DFT (r2SCAN) gives an In substitutional on Ge (9-fold site) in Co₂CuGe₂ (P2/c, monoclinic) (1 out of 12) a cell length a of 3.808 Å, a b-axis length of 6.718 Å, a c of 5.000 Å, an average distance from the impurity site to the 9 nearest atoms of 2.611 Å and a relative change in volume per atom of 1.655 %.

DFT (r2SCAN) gives an O substitutional on N in ZnLa₃N (R-3c, rhombohedral) (1 out of 6) a cell length a of 7.114 Å, a c of 17.63 Å, an average distance from the impurity site to the 6 nearest atoms of 2.591 Å and a relative change in volume per atom of -0.380 %.

hybrid DFT (HSE06) predicts that Y2VAsO8 (I-4m2) has a cell length a of 7.097 Å, a c of 6.284 Å, a density of 4.530 g/cm^3 and an average nearest-neighbor distance of 1.796 Å.

DFT (r2SCAN) predicts that Ti substituting for Hf (site 1 of 2) in CaHf4S8 (R-3m) (1 in 8) has a cell length a of 7.195 Å, a c of 19.90 Å, an average distance from the impurity site to the 6 nearest atoms of 2.500 Å and a relative change in volume per atom of -1.138 %.